crystal & case & functional & remark & armchair component of the 2D stress (tension taken as positive) [N/m] & zigzag 2D stress σ_zig (positive = tensile) [N/m] \\
\hline
single-layer GeSe with the SnS-type structure & biaxial strain ε = -2%, relaxation started from a polar configuration & DFT (LDA) & not checked against measurements & -1.52 & -2.02 \\
single-layer SnTe with the SnS-type structure & biaxial strain ε = +4%, relaxation started from a polar configuration & DFT (r2SCAN) & not checked against measurements & 0.91 & 1.73 \\
single layer of SnS-type SnS & strained by +2% along armchair and clamped along zigzag, atoms relaxed from a polar structure & DFT (r2SCAN) & not checked against measurements & 0.24 & 0.30 \\
single-layer SnSe with the SnS-type structure & biaxial strain ε = -2%, relaxation started from a polar configuration & r2SCAN+rVV10 & not checked against measurements & -0.80 & -1.24 \\
an SnS-type monolayer of GeS & at -2% biaxial strain, relaxed from a polar start & DFT (LDA) & not checked against measurements & -1.45 & -2.05 \\